First-principles data

## ScRu2Ge2 (space group I4/mmm), neutral Ge vacancy, 25-atom cell
BEEF-vdW results
mean density of states in a window of roughly ±0.4 eV centred on EF: 0.586 states/eV per atom

## Au5AgGa (space group P4/mmm)
r2SCAN+SOC results
mean density of states in a window of roughly ±0.4 eV centred on EF: 0.288 states/eV per atom

## VMo3Ga2C2 (space group P3m1), neutral Mo vacancy (site 2 of 3), 32-atom cell
r2SCAN meta-GGA results
remark: doubtful: the average over energy may be far from the value at the Fermi level itself, and can even change the other way
mean density of states in a window of roughly ±0.4 eV centred on EF: 0.542 states/eV per atom

## As3MgRh6Si (space group P-6m2, no. 187)
r2SCAN+SOC results
mean density of states in a window of roughly ±0.4 eV centred on EF: 0.435 states/eV per atom

## CGe4Si4Sn (space group I-4m2, no. 119)
r2SCAN meta-GGA results
mean density of states in a window of roughly ±0.4 eV centred on EF: 0.131 states/eV per atom

## AlNb2TaV2 (space group C2/m, no. 12)
mBEEF results
mean density of states in a window of roughly ±0.4 eV centred on EF: 0.957 states/eV per atom
E_mix (ref. Nb2V3Al and Nb2Ta3Al, both R-3m): -5.794 meV per atom

## Mn4RuW (space group F-43m, no. 216)
BLYP results
remark: doubtful: the average over energy may be far from the value at the Fermi level itself, and can even change the other way
mean density of states in a window of roughly ±0.4 eV centred on EF: 1.300 states/eV per atom

## Al4AuGe2Sr (space group R-3m, no. 166)
r2SCAN meta-GGA results
mean density of states in a window of roughly ±0.4 eV centred on EF: 0.180 states/eV per atom

## Ag2NiO2Se2Sr2 (space group I4/mmm, no. 139), neutral Ag monovacancy (VAg), 36 atoms per supercell
BEEF-vdW results
mean density of states in a window of roughly ±0.4 eV centred on EF: 0.648 states/eV per atom
spin polarization P close to the Fermi level: -24.06 %

## Co8NbZr3 (space group R3m, no. 160), Ta incorporated on the Zr sublattice (TaZr) (next to 12 Co, 1 Nb and 3 Zr), x_Ta = 11.1%
r2SCAN meta-GGA results
mean density of states in a window of roughly ±0.4 eV centred on EF: 1.246 states/eV per atom

## CaInZn (space group P31m, no. 157)
r2SCAN+rVV10 results
mean density of states in a window of roughly ±0.4 eV centred on EF: 0.529 states/eV per atom

## BaCu2Ni (space group R-3m, no. 166), Pd incorporated on the Cu sublattice (PdCu), site fraction 1/16
GGA-PBEsol results
mean density of states in a window of roughly ±0.4 eV centred on EF: 0.616 states/eV per atom

## HfNZr2 (space group Immm, no. 71), neutral Hf monovacancy (VHf), 36 atoms per supercell
HISS results
mean density of states in a window of roughly ±0.4 eV centred on EF: 0.448 states/eV per atom

## C15 NbCr2 (space group Fd-3m), In substituting for Nb, 1 in 8
DFT-LDA results
mean density of states in a window of roughly ±0.4 eV centred on EF: 0.984 states/eV per atom

## AuV5 (space group Cmmm, no. 65), Pd incorporated on the Au sublattice (Pd_Au), site fraction 1/4
GGA-PBEsol results
mean density of states in a window of roughly ±0.4 eV centred on EF: 1.021 states/eV per atom

## Ag5Ca2Zn2 (space group P4/mmm, no. 123), neutral Ag monovacancy (VAg) (next to 2 Zn), 36 atoms per supercell
r2SCAN meta-GGA results
mean density of states in a window of roughly ±0.4 eV centred on EF: 0.379 states/eV per atom